Calculated properties

free-standing (011) slab of polar orthorhombic (Pca21) ZrO$_{2}$ with 8 cation layers, in-plane lattice biaxially strained by +1.5%, c is the polar axis, negative face decorated with H⁺ and positive face with OH⁻, each at 1 per 39 Å² | r2SCAN+rVV10 (remark: not checked against measurements) | polar displacement at the film center normalized to the bulk value (along the bulk polar direction): 109 % | size of the in-plane polar shift between the cation and anion sublattices in the middle of the film: 0.213 Å | mid-film polar displacement δ$_{z}$ (cations relative to anions, z toward the positive face): 0.210 Å
a free-standing (110) film of 8 cation layers cut from polar orthorhombic (Pca21) Hf0.5Zr0.5O2, polar axis c, Hf and Zr in alternate planes, at -3% biaxial strain, bare | r2SCAN+rVV10 (remark: not checked against measurements; it may have no barrier to the lower form; only metastable) | polar displacement at the film center normalized to the bulk value (along the bulk polar direction): 94 % | size of the in-plane polar shift between the cation and anion sublattices in the middle of the film: 0.305 Å | mid-film cation–anion polar displacement (out-of-plane magnitude): 0.000 Å
a free-standing (010) film of 6 cation layers cut from polar orthorhombic (Pca21) HfO2, polar axis c, at +1.5% biaxial strain, bare | r2SCAN+rVV10 (remark: not checked against measurements; it may have no barrier to the lower form; only metastable) | polar displacement at the film center normalized to the bulk value (along the bulk polar direction): 113 % | size of the in-plane polar shift between the cation and anion sublattices in the middle of the film: 0.310 Å | mid-film cation–anion polar displacement (out-of-plane magnitude): 0.000 Å